First-principles data

HSE06 predicts that FeSbSe (space group P2₁/c, #14) has a calculated band gap of 1.18 eV.